When Pd$_3$CuSe$_6$ [R3, rhombohedral] is calculated with TM, the density of states within about 0.4 eV of the Fermi level is 0.443 states/eV per atom.